DFT results

## CaCdC2N4 [R-3m, no. 166], 1 + 1 superlattice
LAK results
electron effective mass: 0.62 m0

## YLuAt6 [Amm2, no. 38]
rVV10 results
electron effective mass: 0.54 m0

## potassium germyl [R3m, no. 160]
PBEsol results
remark: doubtful
electron effective mass: 0.59 m0

## CaSrSTe [R3m, no. 160]
rSCAN results
electron effective mass: 0.39 m0

## Ga6Si5 [R-3c, no. 167]
r2SCAN results
remark: doubtful
electron effective mass: 0.18 m0

## InSbF6 [C2/m]
MGGAC results
remark: doubtful
electron effective mass: 0.60 m0

## Mg5STe4 [I-4]
r2SCAN results
electron effective mass: 0.21 m0

## Na2TlPBr6 [R-3]
PBEsol results
remark: doubtful
electron effective mass: 0.54 m0

## magnesium cyanamide [R-3m, no. 166], at 8 GPa
r2SCAN results
electron effective mass: 0.95 m0

## calcium chloride iodide [C2/m, no. 12]
r²SCAN+D3(BJ) results
remark: doubtful
electron effective mass: 1.09 m0

## Ba2TiPbO6 [Amm2]
AK13 results
electron effective mass: 0.48 m0

## Al2NP [Cm, no. 8]
r2SCAN results
electron effective mass: 0.41 m0